[HISS] C on Si's site near the interface of SiO2 on 4H-SiC(11-20), 2.0 Å into the amorphous SiO2 from interface 2, at a site bonded to 1 C + 3 O (remark: one site in one model; not converged with the cell's size; the same calculation in HSE06 missed its lab check): transition level above valence band of 4H-SiC (0/-2) = 3.60 eV